Simulation summary

| Crystal | Symmetry | Case | Method | Remark | Result |
|---|---|---|---|---|---|
| YAG (Y3Al5O12) | - | Fe at an interstitial site (Fe_i) | hybrid DFT (HSE06) | a lower state may be missing; this method missed its lab check on levels | zero-phonon energy for electron capture at a centre of charge +3 4.36 eV; relaxation energy E_rel (electron capture, initial charge +3) 1.19 eV; mean phonon energy E_ph for capture of an electron by the +3 charge state 78 meV; lower limit of the Huang-Rhys parameter for electron capture at q = +3 15.3; configuration-coordinate crossing-point barrier for electron capture by the +3 charge state 2.11 eV; free-to-bound emission peak (radiative electron capture, initial q = +3) 3.17 eV |
| MgAl2O4 spinel | - | Ni at the Al position (Ni_Al) | hybrid DFT (HSE06) | this method missed its lab check on levels | zero-phonon energy for electron capture at a centre of charge 0 4.59 eV; relaxation energy E_rel (electron capture, initial charge 0) 1.47 eV; mean phonon energy E_ph for capture of an electron by the 0 charge state 81 meV; lower limit of the Huang-Rhys parameter for electron capture at q = 0 18.2; configuration-coordinate crossing-point barrier for electron capture by the 0 charge state 1.65 eV; free-to-bound emission peak (radiative electron capture, initial q = 0) 3.12 eV |
| As2Se3 | C2/m | interstitial Co | hybrid DFT (HSE06) | a lower state may be missing; this method missed its lab check on levels | zero-phonon energy for electron capture at a centre of charge +2 0.59 eV; relaxation energy E_rel (electron capture, initial charge +2) 0.15 eV; free-to-bound emission peak (radiative electron capture, initial q = +2) 0.44 eV; full width at half maximum of the emission band at 300 K for electron capture at charge +2 0.21 eV |
| rhombohedral YOF | - | vanadium at the Y position | r²SCAN with HSE06 band edges | this method missed its lab check on levels | zero-phonon energy for electron capture at a centre of charge +1 3.46 eV; relaxation energy E_rel (electron capture, initial charge +1) 1.52 eV; mean phonon energy E_ph for capture of an electron by the +1 charge state 73 meV; lower limit of the Huang-Rhys parameter for electron capture at q = +1 20.8; configuration-coordinate crossing-point barrier for electron capture by the +1 charge state 0.62 eV; full width at half maximum of the emission band at 300 K for electron capture at charge +1 0.83 eV |
| cubic AlP | - | Ir at the Al position (Ir_Al) | r²SCAN with HSE06 band edges | - | zero-phonon energy for electron capture at a centre of charge +1 1.14 eV; relaxation energy E_rel (electron capture, initial charge +1) 0.27 eV; mean phonon energy E_ph for capture of an electron by the +1 charge state 37 meV; lower limit of the Huang-Rhys parameter for electron capture at q = +1 7.3; configuration-coordinate crossing-point barrier for electron capture by the +1 charge state 0.70 eV; full width at half maximum of the emission band at 300 K for electron capture at charge +1 0.30 eV |
| 2H-MoSe2 | #194 | Fe at the Mo position (Fe_Mo) | DD-RSH-CAM | this method missed its lab check on levels | zero-phonon energy for electron capture at a centre of charge 0 0.78 eV |
| 2H-MoTe2 | P63/mmc | interstitial Co | DD-RSH-CAM | a lower state may be missing; this method missed its lab check on levels | zero-phonon energy for electron capture at a centre of charge +1 0.72 eV; relaxation energy E_rel (electron capture, initial charge +1) 0.07 eV; free-to-bound emission peak (radiative electron capture, initial q = +1) 0.65 eV; full width at half maximum of the emission band at 300 K for electron capture at charge +1 0.14 eV |
| Pb2ZrTiO6 | #160 | Pd at the Pb position (Pd_Pb), 3a site, CN = 9 (O), d_avg = 2.77 Å | DD-RSH-CAM | a lower state may be missing | ZPL for capture of a valence-band hole (initial charge state -1) 2.55 eV; Franck–Condon shift for hole capture at charge -1 1.54 eV; mean phonon energy of the q → q + 1 hole-capture transition with q = -1 53 meV; classical hole capture barrier (q = -1) 0.17 eV; photoluminescence peak energy for radiative recombination of a valence-band hole with the defect in charge state -1 1.02 eV; emission FWHM at 300 K for hole capture in charge state -1 0.76 eV |
| A-type La2O3 | - | Mn at an interstitial site (Mn_i) | r²SCAN with HSE06 band edges | a lower state may be missing | zero-phonon energy for electron capture at a centre of charge +3 3.13 eV; relaxation energy E_rel (electron capture, initial charge +3) 1.74 eV; mean phonon energy E_ph for capture of an electron by the +3 charge state 53 meV; lower limit of the Huang-Rhys parameter for electron capture at q = +3 32.7; configuration-coordinate crossing-point barrier for electron capture by the +3 charge state 0.28 eV; full width at half maximum of the emission band at 300 K for electron capture at charge +3 0.81 eV |
| zircon-type ZrSiO4 | - | Be at the Si position (Be_Si) | r²SCAN with HSE06 band edges + a polaron self-interaction correction | a charge may not be stable | zero-phonon energy for electron capture at a centre of charge -1 4.62 eV; relaxation energy E_rel (electron capture, initial charge -1) 1.29 eV; mean phonon energy E_ph for capture of an electron by the -1 charge state 65 meV; lower limit of the Huang-Rhys parameter for electron capture at q = -1 19.8; configuration-coordinate crossing-point barrier for electron capture by the -1 charge state 2.16 eV; full width at half maximum of the emission band at 300 K for electron capture at charge -1 0.74 eV |
| rhombohedral BaTiO3 | R3m | Au on Ti's site | r²SCAN with HSE06 band edges | a charge may not be stable | zero-phonon energy for electron capture at a centre of charge 0 2.08 eV; relaxation energy E_rel (electron capture, initial charge 0) 1.13 eV; mean phonon energy E_ph for capture of an electron by the 0 charge state 70 meV; lower limit of the Huang-Rhys parameter for electron capture at q = 0 16.3; configuration-coordinate crossing-point barrier for electron capture by the 0 charge state 0.20 eV; full width at half maximum of the emission band at 300 K for electron capture at charge 0 0.71 eV |
| InAlP2 | #115 | Ta at an interstitial site (Ta_i) | DD-RSH-CAM | a lower state may be missing; this method missed its lab check on levels | ZPL for capture of a valence-band hole (initial charge state +1) 1.23 eV; Franck–Condon shift for hole capture at charge +1 0.16 eV; mean phonon energy of the q → q + 1 hole-capture transition with q = +1 38 meV; lower-bound Huang-Rhys factor for capture of a hole by the defect with charge +1 4.1; classical hole capture barrier (q = +1) 1.87 eV; photoluminescence peak energy for radiative recombination of a valence-band hole with the defect in charge state +1 1.08 eV |
| MgZnO2 | #26 | Co at an interstitial site (Co_i), alloy with an ordered atomic arrangement | r²SCAN with HSE06 band edges | a lower state may be missing; an unsure finite-size correction | ZPL for capture of a valence-band hole (initial charge state +1) 2.42 eV; Franck–Condon shift for hole capture at charge +1 1.46 eV; mean phonon energy of the q → q + 1 hole-capture transition with q = +1 40 meV; lower-bound Huang-Rhys factor for capture of a hole by the defect with charge +1 36.0; classical hole capture barrier (q = +1) 0.16 eV; emission FWHM at 300 K for hole capture in charge state +1 0.71 eV |
| InAl3P4 | #215 | Ir at the In position (Ir_In), alloy with an ordered atomic arrangement | DD-RSH-CAM | - | ZPL for capture of a valence-band hole (initial charge state -1) 1.44 eV; Franck–Condon shift for hole capture at charge -1 0.26 eV; mean phonon energy of the q → q + 1 hole-capture transition with q = -1 38 meV; lower-bound Huang-Rhys factor for capture of a hole by the defect with charge -1 6.9; classical hole capture barrier (q = -1) 1.36 eV; photoluminescence peak energy for radiative recombination of a valence-band hole with the defect in charge state -1 1.18 eV |
| Ga7AlAs8 | #216 | Ba at the Al position (Ba_Al), alloy with an ordered atomic arrangement | DD-RSH-CAM | this method missed its lab check on levels | zero-phonon energy for electron capture at a centre of charge 0 0.91 eV; relaxation energy E_rel (electron capture, initial charge 0) 0.38 eV; mean phonon energy E_ph for capture of an electron by the 0 charge state 14 meV; lower limit of the Huang-Rhys parameter for electron capture at q = 0 27.2; configuration-coordinate crossing-point barrier for electron capture by the 0 charge state 0.18 eV; free-to-bound emission peak (radiative electron capture, initial q = 0) 0.53 eV |
| Si2CN4 | #41 | Bi at the C position (Bi_C) | hybrid DFT (HSE06) | this method missed its lab check on levels | zero-phonon energy for electron capture at a centre of charge 0 3.54 eV; relaxation energy E_rel (electron capture, initial charge 0) 0.71 eV; mean phonon energy E_ph for capture of an electron by the 0 charge state 92 meV; lower limit of the Huang-Rhys parameter for electron capture at q = 0 7.7; configuration-coordinate crossing-point barrier for electron capture by the 0 charge state 2.83 eV; free-to-bound emission peak (radiative electron capture, initial q = 0) 2.83 eV |
| ZnTe | F-43m | interstitial Fe | r²SCAN+rVV10 with HSE06 band edges | a lower state may be missing; the guest may have taken a host atom's site | ZPL for capture of a valence-band hole (initial charge state 0) 1.56 eV; Franck–Condon shift for hole capture at charge 0 0.45 eV; emission FWHM at 300 K for hole capture in charge state 0 0.36 eV |